Computed values

SrI2 (Pbca)
functional: HSE
theoretical VBM–CBM gap: 4.9 eV

SrTiF6 (P2/c)
functional: HSE
theoretical VBM–CBM gap: 6.9 eV

Ca3Zn2O5 (R-3m)
functional: r²SCAN
theoretical VBM–CBM gap: 2.9 eV

NaTiHg (Pmmn)
functional: r²SCAN
theoretical VBM–CBM gap: 0.0 eV

KSrMg2CoFe7O16 (P1)
functional: HSE
theoretical VBM–CBM gap: 2.6 eV

ScTeI7 (C2/m)
functional: r2SCAN+rVV10
theoretical VBM–CBM gap: 1.8 eV

PtZn2 (P-6m2), without spin polarization
functional: r²SCAN
theoretical VBM–CBM gap: 0.0 eV

Pt2TeSe4 (P-3)
functional: r2SCAN+rVV10
theoretical VBM–CBM gap: 0.0 eV